Computed values

At the r²SCAN+DMFT at 600 K with a fixed double counting, paramagnetic, with an assumed rate for phonons level, B2 CoFe (Pm3̄m, cubic) shows a Seebeck coefficient at 600 K by DMFT of -3.6 μV/K.
According to r²SCAN+DMFT at 600 K with a fixed double counting, paramagnetic, with an assumed rate for phonons, Co₁₂Ca₂P₇ (P6̄, hexagonal) (remark: sensitive to the assumed scattering) has a Seebeck coefficient at 600 K by DMFT of -38.5 μV/K.
At the PBEsol+DMFT at 600 K, paramagnetic, with an assumed rate for phonons level, RuMnSr₂O₆ (I4/m, tetragonal) (remark: sensitive to the assumed scattering) shows a Seebeck coefficient at 600 K by DMFT of -106.7 μV/K.
At the r²SCAN+DMFT at 600 K with a fixed double counting, paramagnetic, with an assumed rate for phonons level, Fe3Ni13 (P-6m2) (remark: sensitive to the assumed scattering) shows a Seebeck coefficient at 600 K by DMFT of 31.4 μV/K.